Computed values

Calculations on Y2PdRh (P4/mmm) with HSE06 yield a density of states within about 0.2 eV of the Fermi energy of 0.502 states/eV per atom and an avg. Fermi velocity vF of 6.302 10⁵ m/s.

With PBEsol+SOC, we obtain for YPd₂Sn (Fm3̄m, cubic) a density of states within about 0.2 eV of the Fermi energy of 0.522 states/eV per atom and an avg. Fermi velocity vF of 5.101 10⁵ m/s.

With HSE06, we obtain for Ta₂ZrWC₃ (R3m, rhombohedral) a density of states within about 0.2 eV of the Fermi energy of 0.274 states/eV per atom.

With OFR2, we obtain for delta-WC (+1.5% isotropic strain within the (112̄0) plane) a density of states within about 0.2 eV of the Fermi energy of 0.139 states/eV per atom, an elastic strain energy of 12.17 meV atom⁻¹ and a mean in-plane stress (negative in compression) of 12.83 GPa.

Calculations on SrZrAu₂ (P4/mmm, tetragonal) with PBEsol yield a density of states within about 0.2 eV of the Fermi energy of 0.930 states/eV per atom, an avg. Fermi velocity vF of 3.297 10⁵ m/s, a polycrystalline shear modulus in the Voigt-Reuss-Hill approximation of 26.03 GPa, a Young's modulus (Voigt–Reuss–Hill average) of 70.42 GPa, a second-order elastic constant C11 of 97.89 GPa and a second-order elastic constant C12 of 77.31 GPa.

Calculations on Mg₄LaY (F4̄3m, cubic) with HSE03 yield a density of states within about 0.2 eV of the Fermi energy of 0.847 states/eV per atom.

With WC, we obtain for delafossite PdCoO₂ (R3̄m, rhombohedral) (+0.5% [0001] uniaxial strain) a density of states within about 0.2 eV of the Fermi energy of 0.180 states/eV per atom and an avg. Fermi velocity vF of 4.805 10⁵ m/s.

Calculations on Mg₂RuIn (Imm2, orthorhombic) with WC yield a density of states within about 0.2 eV of the Fermi energy of 0.308 states/eV per atom and an avg. Fermi velocity vF of 4.434 10⁵ m/s.